Calculated properties

AlGaP2O8 in C2
functional: HSE06+BSE
binding energy of the first direct exciton: 1.609 eV
lowest bright exciton energy: 5.649 eV
index of refraction at 589 nm (excitons included): 1.544